isolated Ca⁰–Lu⁰ atom pair, interaction energy as a fraction of the bare internuclear repulsion, lowest state identified by scalar-relativistic r2SCAN (remark: not checked against measurements) → interatomic screening function at 0.7 Å separation 0.0201, interatomic screening function at 0.8 Å separation 0.0138, interatomic screening function at 0.9 Å separation 0.00956, interatomic screening function at 1 Å separation 0.00674, interatomic screening function at 1.1 Å separation 0.00483, interatomic screening function at 1.2 Å separation 0.00351
amorphous Ga-Zn oxide (Ga:Zn = 1:1), Zn atom (bonded to 4 O; 3.84 Å from the defect) at an O vacancy holding one H (charge -1; as H on metal; the missing O was bonded to 2 Ga and 2 Zn; nearest metals Ga at 1.5 Å, Ga at 1.6 Å, Zn at 1.9 Å, Zn at 2.4 Å and Zn at 2.9 Å) by r2SCAN (remark: not checked against measurements; a learned potential made the glass; metals trap two of the electrons, and in HSE06 such forms are almost never as stable as charge +1; without the cell's charged background, about 0.2 eV higher per unit of positive charge; with the core hole its sign may differ) → ΔE_B(Zn 1s, initial state) with respect to the pristine-film Zn average -0.03 eV, defect-induced initial-state shift in the Zn 1s binding energy of the same atom -0.09 eV
HBr adsorbed on bare TiN(111), ending in Ti, coverage 1.08 per nm², intact by RPBE (remark: the slab's magnetism is unchecked; at best metastable, as a reacted form is lower in r2SCAN+rVV10) → shortest Br-Ti bond length between adsorbate and surface 2.77 Å
reaction Rh(Me-amd)(CO)2* + O* → Rh(CO)2* + CH3NC(CH3)(O)NCH3* on Rh(111), Me-amd: N,N'-dimethylacetamidinate by r2SCAN+rVV10//rev-vdW-DF2 (remark: the same calculation in rev-vdW-DF2 missed its lab check; only an estimate, as no saddle converged; the slab's lower magnetic state isn't used) → transition-state energy relative to the separately adsorbed reactants 1.96 eV
surface reaction SiCl₄* → SiCl₃* + Cl* on the Ni-terminated δ-Ni₂Si(100) surface (axes b < a < c) by r2SCAN+rVV10//rev-vdW-DF2 (remark: the same calculation in rev-vdW-DF2 missed its lab check; the saddle is mainly another motion than the bond's breaking) → E_a from the adsorbed reactant 0.45 eV, E_TS − E(gas-phase reactant) -0.70 eV
gaseous Ir(cod)⁻, anion of: (1,5-cyclooctadiene)iridium by ωB97M-V//ωB97X-D3(BJ) → ground-state 2S + 1 value 3
reaction Mo(N(CH3)2)2* → Mo(CH3NCH2)(N(CH3)2)* + H* on Mo(110) by RPBE//rev-vdW-DF2 → E_a from the adsorbed reactant 1.03 eV
thermal ALD of NiAl on Al/Ni-terminated NiAl(110) from Ni(CH2CHCH2)Cp, then Al(CH3)3, then H2, doses: 10 Pa for 2 s then 100 Pa for 10 s then 100 Pa for 10 s, with 5 s purges by a mean-field microkinetic model on optB88-vdW//rev-vdW-DF2 (worse than guessing on published processes) (remark: this model missed its lab check; the model has no sink for the precursor's carbon, so any that stays limits growth; self-limited growth, off the film's composition, with solid C favoured) → net Al gain per ALD cycle at a substrate temperature of 300 °C 0.86 atoms/nm², net Ni gain per ALD cycle at a substrate temperature of 300 °C 0.29 atoms/nm², net Al gain per ALD cycle at a substrate temperature of 400 °C 1.9 atoms/nm², net Ni gain per ALD cycle at a substrate temperature of 400 °C 0.43 atoms/nm²